First-principles data

wurtzite-type AlN with indium substituted on 8.33% and gadolinium on 8.33% of the cation sites (stress-free, one quasi-random Al40In4Gd4N48 cell, lowest unconstrained path found for polarization reversal in 48 formula units) was studied in LDA (remark: not checked against measurements), where its switching barrier equals 86.0 meV per formula unit.
wurtzite-type AlN with calcium substituted on 8.33% and zirconium on 8.33% of the cation sites ((0001) film at -1% biaxial strain, one quasi-random Al40Ca4Zr4N48 cell, uniform polarization reversal through the layered hexagonal structure) was studied in r²SCAN (remark: not checked against measurements), where its switching barrier equals 436.2 meV per formula unit, its energy of the reversed state relative to the start, with the dopants left in place equals 16.7 meV per formula unit and its spontaneous polarization (half the charge switched along c) equals 127.4 μC/cm².
HfO2:(Y,Nb) in the polar Pca2₁ phase, on 6.25% and 6.25% of cation sites respectively ((001) film at +2% biaxial strain, one quasi-random Hf28Y2Nb2O64 cell, uniform polarization reversal with the polar and spacer layers swapping roles) was studied in r2SCAN+rVV10 (remark: not checked against measurements; the path passes a structure below both polar states), where its switching barrier equals 12.9 meV per formula unit.
polar orthorhombic (Pca21) Hf0.5Zr0.5O2 with Sr on 3.12% of the cation sites and Ta on 6.25% of the cation sites (stress-free, one quasi-random Zr15Hf14Ta2SrO64 cell, uniform polarization reversal through the tetragonal structure) was studied in LDA (remark: not checked against measurements), where its switching barrier equals 48.2 meV per formula unit, its energy of the reversed state relative to the start, with the dopants left in place equals -5.8 meV per formula unit and its spontaneous polarization (half the charge switched along c) equals 56.8 μC/cm².
polar orthorhombic (Pca21) HfO2 with Y on 3.12% of the cation sites and H on 1.56% of the anion sites (stress-free, one quasi-random Hf31YO63H cell, uniform polarization reversal with the polar and spacer layers swapping roles) was studied in r2SCAN+rVV10 (remark: not checked against measurements; another path to the same state is lower), where its switching barrier equals 95.3 meV per formula unit.
wurtzite AlN with Ca on 8.33% of the cation sites and Hf on 8.33% of the cation sites ((0001) film at +1% biaxial strain, one quasi-random Al40Ca4Hf4N48 cell, uniform polarization reversal through the layered hexagonal structure) was studied in r2SCAN+rVV10 (remark: not checked against measurements), where its switching barrier equals 297.7 meV per formula unit, its energy of the reversed state relative to the start, with the dopants left in place equals 14.3 meV per formula unit and its spontaneous polarization (half the charge switched along c) equals 117.2 μC/cm².
Pca2₁ HfO2 with 6.25% Gd on cation sites, compensated by vacancies on 1.56% of O sites ((111) film at 0% biaxial strain, one quasi-random Hf30Gd2O63 cell, uniform polarization reversal through the tetragonal structure) was studied in HSE06 on r2SCAN+rVV10 geometries (remark: not checked against measurements; the tetragonal structure is distorted), where its switching barrier equals 53.6 meV per formula unit.
polar o-Hf0.5Zr0.5O2 co-doped with cation-site Ta (12.5%) and anion-site N (6.25%) (stress-free, one quasi-random Hf14Zr14Ta4O60N4 cell, uniform polarization reversal with oxygen crossing the cation planes, through Pbcm) was studied in LDA (remark: not checked against measurements), where its switching barrier equals 138.1 meV per formula unit, its energy of the reversed state relative to the start, with the dopants left in place equals 4.8 meV per formula unit and its spontaneous polarization (half the charge switched along c) equals 66.6 μC/cm².
Within GGA-PBEsol, wurtzite AlN with As on 4.17% of the anion sites (stress-free, Al48N46As2 cell, lowest unconstrained path found for polarization reversal in 48 formula units) (remark: not checked against measurements) is found to have a switching barrier of 91.9 meV per formula unit.
Pca2₁ ZrO2 with 6.25% La on cation sites, compensated by vacancies on 1.56% of O sites ((001) film at -1% biaxial strain, one quasi-random Zr30La2O63 cell, lowest unconstrained path found for polarization reversal in 32 formula units) was studied in HSE06 on r2SCAN+rVV10 geometries (remark: not checked against measurements), where its switching barrier equals 32.3 meV per formula unit.
Within r2SCAN+rVV10, wurtzite-type ZnO with sodium substituted on 8.33% and aluminum on 8.33% of the cation sites (stress-free, one quasi-random Zn40Na4Al4O48 cell, uniform polarization reversal through the layered hexagonal structure) (remark: not checked against measurements) is found to have a switching barrier of 68.4 meV per formula unit, an energy of the reversed state relative to the start, with the dopants left in place of 3.0 meV per formula unit and a spontaneous polarization (half the charge switched along c) of 84.2 μC/cm².
Hf-doped wurtzite Al0.75Sc0.25N with Hf on 6.25% of cation sites and charge-compensating vacancies on 2.08% of cation sites ((0001) film at 0% biaxial strain, one quasi-random Al32Sc12Hf3N48 cell, uniform polarization reversal through the layered hexagonal structure) was studied in r2SCAN+rVV10 (remark: not checked against measurements), where its switching barrier equals 198.6 meV per formula unit, its energy of the reversed state relative to the start, with the dopants left in place equals 9.5 meV per formula unit and its spontaneous polarization (half the charge switched along c) equals 101.8 μC/cm².
Within GGA-PBEsol, ZrO2:(Ba,Nb) in the polar Pca2₁ phase, on 6.25% and 12.5% of cation sites respectively (stress-free, one quasi-random Zr26Nb4Ba2O64 cell, uniform polarization reversal through the tetragonal structure) (remark: not checked against measurements) is found to have a switching barrier of 27.0 meV per formula unit, an energy of the reversed state relative to the start, with the dopants left in place of -18.3 meV per formula unit and a spontaneous polarization (half the charge switched along c) of 53.5 μC/cm².
Within r2SCAN+rVV10, polar orthorhombic (Pca21) ZrO2 with Nd on 6.25% of the cation sites and compensating vacancies on 1.56% of the O sites ((001) film at 0% biaxial strain, one quasi-random Zr30Nd2O63 cell, uniform polarization reversal through the tetragonal structure) (remark: not checked against measurements) is found to have a switching barrier of 39.4 meV per formula unit, an energy of the reversed state relative to the start, with the dopants left in place of 29.7 meV per formula unit and a spontaneous polarization (half the charge switched along c) of 46.6 μC/cm².
Within HSE06 on r2SCAN+rVV10 geometries, wurtzite-type ZnO with sodium substituted on 16.7% and gallium on 16.7% of the cation sites (stress-free, one quasi-random Zn32Na8Ga8O48 cell, uniform polarization reversal through the layered hexagonal structure) (remark: not checked against measurements) is found to have a switching barrier of 88.8 meV per formula unit.
wurtzite-type GaN with magnesium substituted on 8.33% and germanium on 8.33% of the cation sites (stress-free, one quasi-random Ga40Mg4Ge4N48 cell, lowest unconstrained path found for polarization reversal in 48 formula units) was studied in GGA-PBEsol (remark: not checked against measurements), where its switching barrier equals 104.0 meV per formula unit.